MACE-MPA-0 (machine-learned potential) predicts that rhombohedral AlAu3In3As7 (space group R3m) has a volume of 26.9 Å^3/atom.
AM05 predicts that rhombohedral RuLiF6 (space group R-3) has a volume of 13.0 Å^3/atom.
DFT (r2SCAN) gives monoclinic Zn2SnCdTe4 (space group C2/m) a volume of 26.5 Å^3/atom.
DFT-PBEsol predicts that Ti3WAl2 (space group P-3m1) has a volume of 15.6 Å^3/atom.
hybrid DFT (HSE06) predicts that tetragonal ordered W0.5Mo0.5Pt2 (space group P4/mmm) has a volume of 15.1 Å^3/atom.
DFT (r2SCAN) gives cubic ZnPtCoZr (space group F-43m) a volume of 15.4 Å^3/atom.
SevenNet-l3i5 (machine-learned potential) predicts that tetragonal InBiO2S (space group P4mm) has a volume of 18.6 Å^3/atom.
DFT-PBEsol gives trigonal Zn2MgS3 (space group P3m1) (at a pressure of 1 GPa) a volume of 20.0 Å^3/atom.